First-principles data

LAK on r²SCAN geometries predicts that an O atom (bonded to 1 In, 1 Ga and 1 Zn; 3.82 Å from the defect) at interstitial H (charge -1; as H on metal; nearest metals Ga at 1.5 Å, Zn at 2.7 Å, Ga at 2.8 Å, Ga at 3.0 Å and In at 3.0 Å) in reduced-density amorphous InGaZnO4 (ρ = 5.24 g cm⁻³) (remark: such values missed their lab check; a learned potential made the glass; usually not the lowest form at this charge) has a quadrupole coupling C_Q of ¹⁷O of 5.92 MHz.